Relaxed structures from a DFT study of these cases:
- a Ge dangling bond (backed by three O) with added F near the interface of GeO2 on Ge(001)
- a Ge dangling bond (backed by three O) near the interface of GeO2 on Ge(001)

They can include metastable forms and reference structures, such as a clean host or a free molecule. Learned potentials proposed many of the starting structures, and made any amorphous part.

A periodic cell (FGe124H6O63, charge -1), relaxed in r2SCAN:
194
Lattice="11.3532 0 0 0 11.3532 0 0.4811 -0.3806 28.5721" pbc="T T T"
O 4.99 4.864 0.076
H 4.344 9.158 0.074
O 6.168 0.074 0.426
O 3.134 2.857 0.806
O 8.554 8.278 0.8
H 11.082 5.455 1.08
Ge 7.245 1.236 1.23
Ge 1.932 1.683 1.41
Ge 2.035 7.458 1.396
Ge 9.744 9.49 1.355
Ge 4.279 4.046 1.476
Ge 7.38 7.131 1.528
Ge 3.851 9.181 1.504
Ge 10.136 4.37 1.58
Ge 5.893 2.709 2.717
Ge 0.166 8.4 2.693
Ge 3.005 11.196 2.68
Ge 8.623 11.201 2.705
Ge 0.168 2.771 2.768
Ge 2.961 5.63 2.774
Ge 5.723 8.356 2.845
Ge 8.637 5.621 2.977
Ge 4.46 1.257 4.126
Ge 10.081 1.281 4.116
Ge 7.212 4.123 4.245
Ge 1.548 4.207 4.202
Ge 10.145 7.04 4.247
Ge 1.5 9.893 4.154
Ge 7.175 9.856 4.172
Ge 4.404 6.913 4.286
Ge 3.016 2.733 5.532
Ge 8.686 2.71 5.583
Ge 2.953 8.434 5.571
Ge 8.657 8.467 5.58
Ge 0.113 11.27 5.609
Ge 5.828 11.264 5.638
Ge 5.808 5.518 5.688
Ge 0.165 5.598 5.664
Ge 1.567 1.349 6.975
Ge 7.264 1.327 7.038
Ge 10.078 4.154 7.021
Ge 7.254 7.016 6.996
Ge 4.383 9.839 7.009
Ge 10.053 9.862 7.046
Ge 4.384 4.115 7.067
Ge 1.579 7.025 7.054
Ge 2.97 -0.074 8.401
Ge 0.166 2.755 8.427
Ge 8.66 5.601 8.41
Ge 5.826 8.428 8.418
Ge 11.489 8.435 8.449
Ge 8.662 -0.072 8.481
Ge 5.84 2.73 8.463
Ge 2.991 5.59 8.465
Ge 4.382 1.322 9.846
Ge 7.257 4.2 9.842
Ge 1.575 9.864 9.839
Ge 10.112 1.348 9.874
Ge 1.561 4.17 9.875
Ge 4.429 7.022 9.868
Ge 10.062 7.005 9.857
Ge 7.224 9.85 9.87
Ge 5.77 -0.095 11.268
Ge 11.535 -0.088 11.278
Ge 2.994 2.749 11.287
Ge 8.707 2.822 11.251
Ge 5.837 5.593 11.279
Ge 11.491 5.599 11.269
Ge 8.655 8.436 11.281
Ge 3.01 8.473 11.266
Ge 7.201 1.411 12.555
Ge 1.571 7.044 12.637
Ge 1.606 1.303 12.725
Ge 4.397 4.197 12.701
Ge 10.122 4.197 12.745
Ge 7.229 7.021 12.706
Ge 10.114 9.848 12.681
Ge 4.376 9.882 12.773
Ge 8.619 0.001 13.899
Ge 11.576 2.73 14.128
Ge 5.835 2.766 14.075
Ge 2.944 5.63 14.075
Ge 8.696 5.662 14.122
Ge 5.777 8.411 14.142
Ge 11.575 8.435 14.126
Ge 2.983 -0.055 14.278
Ge 7.293 9.909 15.327
Ge 10.04 1.298 15.399
Ge 7.251 4.213 15.451
Ge 4.505 1.379 15.627
Ge 1.65 4.168 15.553
Ge 4.261 7.047 15.582
Ge 10.171 7.017 15.568
Ge 1.549 9.828 15.728
Ge 9.162 9.002 16.576
Ge 10.878 10.816 16.748
Ge 8.874 2.954 16.754
Ge 5.72 5.538 16.79
Ge 5.982 -0.12 16.851
Ge 11.33 5.31 16.907
Ge 3.423 3.156 17.001
Ge 2.958 8.428 17.245
O 10.048 4.152 17.263
O 4.641 4.336 17.56
H 6.883 0.693 17.777
O 6.716 6.64 17.78
O 8.49 8.962 18.213
O 8.274 2.307 18.277
H 0.525 5.628 18.276
Ge 4.687 9.806 18.313
O 10.749 0.161 18.395
O 2.733 2.574 18.506
O 2.071 7.445 18.499
O 10.687 7.479 19.34
O 3.812 11 19.275
Ge 6.426 7.279 19.417
O 5.76 8.908 19.371
O 1.096 9.733 19.647
Ge 9.215 8.396 19.696
O 6.952 4.256 19.79
Ge 0.974 7.995 19.763
Ge 8.237 3.088 19.851
Ge 11.072 10.78 19.946
O 9.801 3.798 20.119
O 5.253 6.257 20.106
Ge 2.78 3.072 20.204
O 7.936 7.429 20.353
O 1.201 3.745 20.518
O 3.847 4.357 20.572
O 9.758 9.801 20.604
Ge 3.936 0.169 20.93
Ge 5.594 4.652 20.924
O 11.532 0.697 21.014
O 8.035 1.782 21.005
O 2.949 1.581 21.099
O 5.637 0.287 21.336
Ge 11.035 3.84 21.331
O 1.293 7.554 21.431
O 5.622 3.075 21.848
Ge 6.555 1.661 21.942
O 3.259 10.339 22.024
O 10.864 5.409 22.054
O 5.03 8.137 22.299
O 6.324 5.499 22.36
Ge 11.268 1.061 22.7
O 10.808 2.743 22.677
Ge 0.434 6.707 22.711
Ge 4.186 9.403 23.155
O 10.068 -0.033 23.29
Ge 5.631 6.771 23.255
O 7.03 1.271 23.583
O 10.543 7.578 23.624
O 3.542 2.654 23.667
O 1.283 0.886 23.772
H 3.836 3.551 23.874
O 1.581 6.198 23.917
F 8.393 5.776 23.966
O 4.301 6.01 24.133
O 3.031 8.655 24.245
O 5.118 10.457 24.201
O 6.485 7.756 24.439
Ge 6.616 -0.101 24.55
Ge 2.233 2.071 24.632
Ge 2.952 6.963 24.675
O 8.019 10.195 24.674
Ge 9.625 6.634 24.787
Ge 9.588 10.971 24.939
O 1.293 3.449 25.126
O 10.581 5.368 25.451
O 10.677 9.751 25.569
H 9.525 0.838 25.835
O 2.956 1.174 25.939
O 8.815 7.573 26.025
Ge 7.058 7.736 26.067
O 6.414 0.517 26.193
Ge 11.554 4.189 26.232
O 2.951 6.842 26.415
O 1.83 9.886 26.819
O 10.524 2.937 26.905
O 6.383 6.339 26.88
O 6.49 9.098 27.015
Ge 11.528 9.349 27.015
Ge 2.69 0.005 27.171
O 11.663 7.611 27.198
Ge 5.964 10.726 27.418
O 1.13 4.958 27.51
O 8.142 4.267 27.638
Ge 1.72 6.621 27.639
O 4.25 10.848 27.758
Ge 9.392 3.183 28.24
Ge 6.934 5.402 28.251
O 1.738 0.717 28.464
O 8.649 1.599 28.488
O 10.729 9.963 28.453

A periodic cell (FGe124H6O63, charge -1), relaxed in r2SCAN:
194
Lattice="11.3532 0 0 0 11.3532 0 0.4811 -0.3806 28.5721" pbc="T T T"
O 5.012 4.834 0.121
H 4.394 9.319 0.062
O 5.782 0.627 0.552
O 3.162 2.849 0.849
O 8.593 8.23 0.838
H 11.168 5.447 1.045
Ge 7.208 1.397 1.287
Ge 2.041 7.445 1.265
Ge 9.766 9.486 1.338
Ge 1.969 1.661 1.437
Ge 4.288 4.047 1.528
Ge 10.187 4.376 1.517
Ge 3.887 9.172 1.475
Ge 7.474 7.093 1.696
Ge 8.595 11.211 2.646
Ge 0.217 8.409 2.659
Ge 3.068 11.183 2.692
Ge 0.181 2.762 2.752
Ge 5.929 2.803 2.835
Ge 2.949 5.658 2.751
Ge 5.75 8.356 2.862
Ge 8.779 5.6 3.055
Ge 10.071 1.276 4.088
Ge 4.497 1.267 4.154
Ge 1.558 4.21 4.192
Ge 1.539 9.893 4.15
Ge 7.189 9.874 4.173
Ge 7.275 4.178 4.325
Ge 4.403 6.922 4.285
Ge 10.247 7.061 4.282
Ge 3.028 2.736 5.532
Ge 8.716 2.696 5.612
Ge 2.97 8.434 5.589
Ge 8.689 8.472 5.569
Ge 0.12 11.266 5.588
Ge 0.221 5.593 5.7
Ge 5.822 5.555 5.716
Ge 5.858 11.267 5.664
Ge 1.577 1.342 6.97
Ge 10.113 4.146 7.038
Ge 7.282 7.037 7.013
Ge 4.411 9.831 7.025
Ge 10.079 9.856 7.049
Ge 7.294 1.315 7.067
Ge 4.406 4.109 7.071
Ge 1.624 7.014 7.089
Ge 2.984 -0.084 8.401
Ge 0.191 2.739 8.447
Ge 8.678 5.59 8.415
Ge 5.851 8.425 8.448
Ge 8.688 -0.095 8.503
Ge 5.856 2.718 8.471
Ge 3.025 5.57 8.495
Ge 0.154 8.418 8.456
Ge 7.272 4.184 9.846
Ge 1.598 9.842 9.841
Ge 4.401 1.302 9.854
Ge 10.136 1.327 9.891
Ge 1.587 4.146 9.901
Ge 4.463 6.994 9.893
Ge 10.08 6.985 9.867
Ge 7.25 9.835 9.904
Ge 0.207 -0.12 11.285
Ge 5.782 -0.113 11.291
Ge 3.025 2.722 11.309
Ge 8.71 2.795 11.255
Ge 5.861 5.555 11.307
Ge 11.498 5.571 11.288
Ge 3.026 8.442 11.27
Ge 8.671 8.396 11.307
Ge 7.208 1.398 12.582
Ge 1.591 7.012 12.646
Ge 1.636 1.261 12.729
Ge 4.429 4.155 12.742
Ge 7.247 6.974 12.739
Ge 10.14 9.813 12.688
Ge 10.109 4.165 12.754
Ge 4.391 9.838 12.781
Ge 8.635 -0.034 13.888
Ge 11.577 2.688 14.093
Ge 2.966 5.6 14.089
Ge 0.24 8.392 14.14
Ge 5.852 2.722 14.153
Ge 8.688 5.606 14.177
Ge 5.788 8.367 14.159
Ge 2.999 -0.112 14.289
Ge 7.327 9.861 15.315
Ge 10.077 1.24 15.375
Ge 1.639 4.114 15.507
Ge 7.262 4.162 15.571
Ge 4.272 7.011 15.62
Ge 10.193 6.967 15.58
Ge 4.529 1.266 15.672
Ge 1.571 9.777 15.746
Ge 9.177 8.95 16.582
Ge 10.899 10.764 16.744
Ge 8.952 2.872 16.776
Ge 11.366 5.264 16.905
Ge 5.638 5.451 16.884
Ge 6.04 11.122 16.905
Ge 3.332 3.026 16.953
O 10.1 4.095 17.296
Ge 2.972 8.398 17.297
O 4.486 4.255 17.542
H 6.93 0.621 17.806
O 6.388 6.477 18.125
O 8.42 8.859 18.191
O 8.481 2.135 18.317
H 0.59 5.618 18.256
O 10.786 0.144 18.368
O 2.486 2.446 18.397
Ge 4.736 9.709 18.399
O 2.103 7.449 18.591
O 3.974 11.063 19.24
O 10.704 7.521 19.311
O 6.772 3.897 19.523
O 5.567 8.748 19.642
Ge 6.367 7.194 19.737
Ge 9.205 8.38 19.68
O 1.109 9.764 19.716
Ge 8.27 3.004 19.815
Ge 0.975 8.021 19.825
Ge 11.056 10.791 19.94
Ge 2.597 2.87 20.098
O 9.672 3.977 20.143
O 3.874 4.032 20.285
O 7.988 7.381 20.399
O 1.145 3.721 20.527
O 9.708 9.825 20.544
Ge 5.521 4.367 20.685
O 5.566 6.097 20.834
Ge 3.991 0.152 20.928
O 11.423 0.759 20.978
O 2.816 1.439 21.069
O 8.063 1.89 21.139
O 5.598 0.751 21.257
Ge 10.958 3.912 21.326
O 1.265 7.584 21.484
O 3.607 10.096 21.849
O 10.867 5.481 22.027
Ge 6.591 1.907 22.097
O 5.949 3.539 22.165
O 10.657 2.78 22.616
Ge 11.201 1.123 22.677
O 5.675 8.188 22.673
Ge 0.393 6.765 22.792
Ge 4.481 9.338 23.185
O 10.039 0.005 23.282
O 7.853 6.787 23.398
O 3.384 2.894 23.576
O 10.485 7.652 23.628
O 1.273 1.013 23.684
O 6.999 1.484 23.715
O 4.477 6.081 23.837
H 3.804 3.708 23.893
O 1.611 6.247 23.926
Ge 6.124 6.9 23.959
O 3.163 8.635 24.11
O 5.033 10.771 24.064
Ge 9.192 6.804 24.533
Ge 3.121 6.935 24.522
Ge 6.53 0.068 24.62
Ge 2.095 2.28 24.572
O 7.906 10.342 24.65
Ge 9.487 -0.27 24.928
O 0.979 3.577 24.886
O 10.05 5.321 25.02
F 6.574 5.612 25.157
O 5.92 8.168 25.227
O 10.433 9.795 25.614
H 9.463 0.988 25.771
Ge 11.201 4.383 25.929
O 2.81 1.541 25.991
O 8.67 7.592 26.041
O 6.335 0.717 26.239
O 3.043 6.737 26.277
Ge 7.036 8.024 26.538
O 1.671 10.23 26.487
O 10.346 3.072 26.751
Ge 11.506 9.486 26.923
O 11.773 7.771 27.005
Ge 2.641 0.193 27.066
O 0.804 5.141 27.205
Ge 1.711 6.645 27.413
O 6.924 9.543 27.44
O 4.167 10.816 27.515
Ge 5.917 10.979 27.526
O 8.115 4.431 27.633
O 6.351 6.86 27.646
Ge 9.345 3.291 28.178
O 1.762 0.718 28.493
O 8.599 1.715 28.507
Ge 6.944 5.443 28.473
O 10.806 9.97 28.464

A periodic cell (FGe124H6O63, charge -1), relaxed in r2SCAN:
194
Lattice="11.3532 0 0 0 11.3532 0 0.4811 -0.3806 28.5721" pbc="T T T"
O 5.048 4.784 0.105
H 4.406 9.368 0.063
O 5.835 0.507 0.436
O 3.166 2.797 0.828
O 8.588 8.212 0.82
H 11.18 5.407 1.036
Ge 7.198 1.339 1.23
Ge 2.062 7.461 1.246
Ge 9.775 9.452 1.345
Ge 1.983 1.616 1.459
Ge 4.287 4.006 1.507
Ge 10.202 4.346 1.54
Ge 3.909 9.179 1.478
Ge 7.482 7.074 1.698
Ge 8.586 11.178 2.635
Ge 2.943 5.628 2.72
Ge 0.218 8.37 2.663
Ge 3.068 11.152 2.73
Ge 0.185 2.72 2.762
Ge 5.917 2.739 2.805
Ge 5.75 8.325 2.868
Ge 8.775 5.567 3.06
Ge 10.061 1.234 4.089
Ge 4.499 1.227 4.174
Ge 1.56 4.178 4.189
Ge 1.532 9.847 4.165
Ge 7.191 9.838 4.179
Ge 7.263 4.121 4.306
Ge 4.392 6.879 4.276
Ge 10.245 7.02 4.292
Ge 3.019 2.694 5.539
Ge 8.7 2.648 5.614
Ge 2.958 8.382 5.599
Ge 8.681 8.426 5.58
Ge 0.102 11.218 5.595
Ge 0.211 5.542 5.708
Ge 5.807 5.498 5.706
Ge 5.852 11.217 5.679
Ge 1.558 1.295 6.977
Ge 10.093 4.097 7.046
Ge 7.264 6.982 7.015
Ge 4.395 9.78 7.037
Ge 7.28 1.267 7.082
Ge 4.392 4.057 7.079
Ge 1.608 6.962 7.101
Ge 10.064 9.808 7.064
Ge 8.652 5.532 8.431
Ge 2.96 11.216 8.415
Ge 0.161 2.683 8.459
Ge 5.832 2.662 8.489
Ge 3.003 5.508 8.504
Ge 5.827 8.364 8.461
Ge 11.485 8.362 8.471
Ge 8.663 11.203 8.518
Ge 4.375 1.244 9.876
Ge 10.096 1.276 9.909
Ge 1.558 4.087 9.914
Ge 7.238 4.13 9.871
Ge 4.438 6.924 9.905
Ge 10.056 6.928 9.885
Ge 1.572 9.785 9.859
Ge 7.224 9.774 9.921
Ge 2.991 2.666 11.329
Ge 8.659 2.733 11.286
Ge 5.823 5.494 11.344
Ge 11.47 5.507 11.307
Ge 8.633 8.325 11.33
Ge 2.993 8.359 11.278
Ge 5.752 11.171 11.316
Ge 11.515 11.174 11.293
Ge 7.144 1.347 12.629
Ge 1.59 1.197 12.73
Ge 1.56 6.941 12.679
Ge 10.096 9.751 12.702
Ge 4.383 4.095 12.785
Ge 10.06 4.115 12.771
Ge 7.22 6.902 12.784
Ge 4.371 9.727 12.786
Ge 8.583 -0.103 13.907
Ge 11.523 2.632 14.089
Ge 5.779 2.666 14.22
Ge 8.646 5.531 14.237
Ge 2.938 5.55 14.153
Ge 5.763 8.283 14.225
Ge 11.538 8.319 14.151
Ge 2.939 11.113 14.232
Ge 10.022 1.19 15.368
Ge 7.292 9.812 15.376
Ge 1.545 4.064 15.521
Ge 4.392 1.129 15.63
Ge 7.185 4.126 15.645
Ge 10.139 6.942 15.631
Ge 4.263 6.926 15.733
Ge 1.536 9.69 15.729
Ge 9.146 8.935 16.681
Ge 10.922 10.76 16.734
Ge 8.863 2.783 16.791
Ge 3.158 2.836 16.907
Ge 11.28 5.207 16.944
Ge 5.942 11.086 16.91
Ge 5.525 5.3 17.066
O 4.624 3.769 17.195
O 9.942 4.1 17.232
Ge 2.92 8.338 17.345
H 6.793 0.651 17.79
O 11.115 0.283 18.284
H 0.456 5.494 18.332
O 8.327 8.77 18.261
O 8.522 2.039 18.364
O 2.381 2.577 18.478
O 1.961 7.329 18.533
Ge 4.619 9.764 18.472
O 5.693 5.967 18.659
O 3.874 -0.165 19.242
O 7.307 4.25 19.479
O 10.558 7.558 19.451
O 1.185 9.665 19.615
O 5.536 8.931 19.719
Ge 8.511 3.044 19.811
Ge 0.892 7.952 19.792
Ge 9.165 8.607 19.781
Ge 11.299 10.883 19.841
O 4.057 4.394 19.891
O 10.131 3.671 20.008
Ge 2.838 3.198 20.065
Ge 5.761 4.855 20.2
O 9.808 10.128 20.373
O 1.477 4.028 20.786
Ge 4.073 0.387 20.885
Ge 6.264 7.94 20.947
O 8.021 7.983 20.907
O 0.543 0.697 20.962
O 3.15 1.835 21.114
O 5.748 0.747 21.233
O 8.15 2.06 21.207
O 5.811 6.299 21.25
Ge 11.2 3.844 21.361
O 1.199 7.542 21.463
O 5.863 3.73 21.692
Ge 6.544 2.167 21.926
O 3.542 10.445 21.927
O 10.819 5.352 22.134
O 5.837 8.701 22.471
Ge 11.56 1.037 22.646
O 10.911 2.654 22.605
Ge 11.692 6.712 22.758
Ge 4.503 9.607 23.124
O 10.459 -0.163 23.234
O 6.739 1.841 23.636
O 7.742 6.156 23.597
O 10.348 7.542 23.563
O 1.6 1.028 23.699
O 3.651 2.975 23.791
O 4.422 5.943 23.757
H 3.822 3.925 23.867
O 1.598 6.35 23.922
O 3.3 8.636 23.936
Ge 6.104 6.16 24.27
O 5.114 10.782 24.265
Ge 3.149 6.983 24.45
O 7.977 10.683 24.354
Ge 6.571 0.36 24.519
Ge 9.194 6.615 24.536
Ge 2.273 2.351 24.629
Ge 9.613 -0.171 24.777
O 1.079 3.601 24.872
O 10.11 5.232 25.099
O 5.928 7.721 25.081
F 6.234 4.865 25.402
H 9.69 1.159 25.501
O 10.229 9.845 25.725
O 8.633 7.516 25.946
Ge 11.318 4.34 25.977
O 2.828 1.65 26.133
O 6.431 0.848 26.207
O 3.107 6.832 26.204
Ge 7.006 7.954 26.439
O 1.568 10.36 26.355
O 10.47 3.043 26.818
O 0.477 7.816 26.856
Ge 11.472 9.523 26.88
Ge 2.632 0.199 27.052
O 6.848 9.547 27.105
O 0.915 5.18 27.198
Ge 5.914 -0.337 27.368
Ge 1.768 6.722 27.361
O 4.177 10.78 27.361
O 8.177 4.419 27.632
O 6.388 6.806 27.596
Ge 9.388 3.26 28.196
O 1.797 0.579 28.543
O 8.618 1.689 28.483
Ge 6.976 5.402 28.476
O 10.877 9.915 28.486

A periodic cell (FGe124H6O63, net moment 1 μB), relaxed in r2SCAN:
194
Lattice="11.3532 0 0 0 11.3532 0 0.4811 -0.3806 28.5721" pbc="T T T"
O 1.334 0.884 0.017
O 5.019 4.799 0.132
H 4.425 9.284 0.104
O 5.849 0.453 0.537
O 8.593 8.238 0.816
O 3.168 2.806 0.85
H 11.157 5.44 1.022
Ge 7.223 1.34 1.238
Ge 2.101 7.432 1.302
Ge 9.776 9.494 1.283
Ge 1.989 1.619 1.466
Ge 4.29 4.01 1.526
Ge 10.183 4.366 1.5
Ge 3.909 9.174 1.519
Ge 7.453 7.103 1.616
Ge 0.236 8.406 2.63
Ge 8.626 11.204 2.646
Ge 0.188 2.762 2.742
Ge 3.091 11.173 2.746
Ge 5.944 2.753 2.81
Ge 2.978 5.641 2.777
Ge 5.774 8.35 2.877
Ge 8.751 5.598 3.005
Ge 10.092 1.273 4.085
Ge 4.526 1.255 4.169
Ge 1.57 4.197 4.187
Ge 10.235 7.057 4.23
Ge 1.541 9.873 4.156
Ge 7.22 9.869 4.168
Ge 7.281 4.157 4.293
Ge 4.437 6.904 4.295
Ge 3.048 2.732 5.541
Ge 8.732 2.695 5.609
Ge 2.986 8.421 5.595
Ge 8.712 8.464 5.571
Ge 0.138 11.263 5.596
Ge 5.851 5.536 5.721
Ge 0.219 5.599 5.677
Ge 5.886 11.254 5.678
Ge 1.599 1.339 6.97
Ge 10.13 4.152 7.028
Ge 7.307 7.029 7.008
Ge 4.426 9.825 7.025
Ge 10.095 9.854 7.047
Ge 7.313 1.316 7.068
Ge 4.423 4.106 7.073
Ge 1.627 7.006 7.078
Ge 3.004 -0.083 8.414
Ge 0.214 2.745 8.446
Ge 8.702 5.596 8.428
Ge 5.873 8.422 8.45
Ge 8.708 -0.094 8.511
Ge 5.871 2.719 8.484
Ge 3.036 5.569 8.497
Ge 0.171 8.421 8.465
Ge 7.291 4.189 9.848
Ge 1.614 9.846 9.844
Ge 4.416 1.308 9.866
Ge 10.161 1.333 9.883
Ge 1.604 4.151 9.907
Ge 4.477 7 9.884
Ge 10.098 6.997 9.879
Ge 7.265 9.839 9.905
Ge 0.22 -0.112 11.297
Ge 5.804 -0.103 11.307
Ge 3.036 2.727 11.335
Ge 8.74 2.802 11.255
Ge 5.881 5.571 11.311
Ge 11.522 5.584 11.304
Ge 3.049 8.449 11.274
Ge 8.69 8.416 11.33
Ge 7.253 1.401 12.579
Ge 1.642 1.26 12.746
Ge 4.453 4.175 12.743
Ge 1.611 7.034 12.652
Ge 7.26 6.993 12.749
Ge 10.156 9.836 12.715
Ge 10.129 4.173 12.756
Ge 4.407 9.845 12.783
Ge 8.652 -0.013 13.947
Ge 5.913 2.75 14.134
Ge 11.576 2.69 14.119
Ge 2.986 5.623 14.098
Ge 8.717 5.626 14.183
Ge 0.269 8.421 14.159
Ge 5.804 8.388 14.182
Ge 3.01 -0.119 14.302
Ge 10.069 1.283 15.449
Ge 7.336 9.873 15.364
Ge 1.647 4.131 15.492
Ge 4.585 1.278 15.598
Ge 7.293 4.199 15.58
Ge 10.22 6.993 15.579
Ge 4.266 7.055 15.631
Ge 1.569 9.799 15.795
Ge 9.195 8.956 16.627
Ge 3.406 3.033 16.847
Ge 10.895 10.804 16.814
Ge 6.032 -0.193 16.929
Ge 8.958 2.942 16.872
Ge 11.398 5.292 16.915
Ge 5.653 5.498 16.871
O 10.119 4.162 17.364
Ge 2.951 8.394 17.36
O 4.52 4.27 17.487
H 6.922 0.669 17.825
O 6.354 6.522 18.136
H 0.682 5.652 18.232
O 8.448 8.783 18.225
O 2.722 2.308 18.291
O 10.741 0.183 18.437
O 8.45 2.3 18.437
Ge 4.696 9.769 18.431
O 2.141 7.369 18.637
O 3.929 -0.246 19.284
O 10.677 7.369 19.374
O 1.043 9.649 19.459
O 6.649 4.033 19.573
O 5.581 8.821 19.633
Ge 6.326 7.243 19.742
Ge 9.214 8.299 19.728
Ge 0.95 7.94 19.829
Ge 2.541 2.931 19.916
Ge 8.172 3.199 19.917
Ge 11.085 10.711 19.946
O 0.85 3.333 19.954
O 3.661 4.254 20.2
O 9.532 4.215 20.341
O 7.931 7.382 20.451
O 9.742 9.751 20.563
Ge 5.33 4.475 20.68
Ge 3.939 0.304 20.937
O 5.448 6.212 20.86
O 11.696 0.48 21.084
O 2.884 1.676 21.064
O 7.945 2.062 21.21
Ge 11.025 3.805 21.174
O 5.577 0.737 21.359
O 1.133 7.76 21.55
O 0.464 5.173 21.84
O 3.36 10.376 21.942
O 5.669 3.582 22.142
Ge 6.468 2.017 22.15
O 10.735 2.657 22.449
O 5.481 8.542 22.513
Ge 11.298 1.026 22.695
Ge 11.734 6.654 22.741
O 10.098 7.064 23.172
Ge 4.297 9.634 23.212
O 10.085 -0.047 23.293
O 7.456 6.544 23.422
Ge 5.926 7.249 23.641
O 3.512 2.729 23.743
O 1.3 0.967 23.79
O 6.916 1.627 23.772
O 4.439 6.258 23.84
H 3.817 3.63 23.906
O 1.533 6.496 24.043
F 8.762 4.565 24.097
O 3.1 8.816 24.174
O 4.978 10.933 24.164
Ge 9.042 6.265 24.42
Ge 6.541 0.164 24.637
Ge 3.073 7.116 24.572
O 7.875 10.38 24.571
Ge 2.128 2.235 24.672
O 1.064 3.591 24.895
Ge 9.52 10.95 24.915
O 5.82 8.223 25.128
O 10.514 5.758 25.446
O 10.402 9.565 25.547
H 9.57 0.791 25.848
O 8.523 7.33 25.805
Ge 11.382 4.415 26.039
O 2.75 1.512 26.143
O 6.421 0.663 26.314
O 3.082 6.915 26.318
Ge 6.986 7.908 26.371
O 1.598 10.193 26.455
O 10.451 3.092 26.785
Ge 11.461 9.399 26.913
Ge 2.639 0.074 27.096
O 1.129 5.023 27.31
O 6.251 6.599 27.293
O 11.806 7.744 27.322
O 6.91 9.363 27.383
O 4.19 10.683 27.448
Ge 1.808 6.632 27.492
Ge 5.944 10.837 27.499
O 8.104 4.363 27.617
Ge 9.369 3.26 28.154
Ge 6.925 5.422 28.385
O 10.678 9.998 28.381
O 8.625 1.677 28.48
